First-principles data

Within r²SCAN+rVV10, sodium aurate (NaAuO₂) (space group Cmcm) is found to have a compression modulus of 56 GPa.

Within r2SCAN, ZnTeO3 (space group Pbca) is found to have a compression modulus of 57 GPa.